Simulation summary

intergranular diffusion of Nb along the Σ5 (210)[001] symmetrical tilt boundary in fcc Ir / RPBE (remark: the same calculation in r2SCAN missed its lab check; may depend on the cell's width) / activation energy for migration of the Nb–vacancy pair on Ir sites along [1-20]: 1.83 eV